First-principles data

amorphous In-Ga-Zn oxide (In:Ga:Zn = 5:1:3), O atom (bonded to 3 In and 1 Zn; 2.64 Å from the defect) at an O vacancy holding two H (charge +2; as one H on metal and a hydroxyl; the missing O was bonded to 3 In and 1 Ga; nearest metals Ga at 1.8 Å, In at 2.3 Å, In at 2.3 Å, In at 2.3 Å and In at 3.5 Å)
functional: HSE06 on r²SCAN geometries
remark: such values missed their lab check; a learned potential made the glass
¹⁷O NMR quadrupolar coupling parameter C_Q: 4.62 MHz